Calculated properties

r2SCAN on r2SCAN+rVV10 geometries gives one HF molecule in densified amorphous SiO₂ network (remark: not checked against measurements; the glass is a bond-switching model; in some cells a lower path may be missing) an energy barrier for permeation from the gas phase to the highest saddle point on the most favourable path through the glass, median across 5 simulation cells of 0.72 eV and an energy barrier for diffusion along the easiest path through the glass (highest point minus lowest-energy site, median of 5 supercells) of 1.03 eV.